Computed values

Q: What does r²SCAN give for a Zn atom (bonded to 4 O; 3.79 Å from the defect) at an O vacancy holding one H (charge -1; as H on metal; the missing O was bonded to 1 In, 1 Ga and 1 Zn; nearest metals Ga at 1.4 Å, In at 1.7 Å, Zn at 2.2 Å, Zn at 3.3 Å and In at 3.5 Å) in amorphous InGaZnO<sub>4</sub> (a-InGaZnO<sub>4</sub>) (remark: not checked against measurements; a learned potential made the glass; metals trap two of the electrons, and in HSE06 such forms are almost never as stable as charge +1; without the cell's charged background, about 0.2 eV higher per unit of positive charge; with the core hole its sign may differ)?
A: The initial-state Zn 1s binding energy relative to the average for zinc in the defect-free film is 0.03 eV and the initial-state contribution to the Zn 1s binding energy shift, referenced to the same atom with no defect present is 0.19 eV.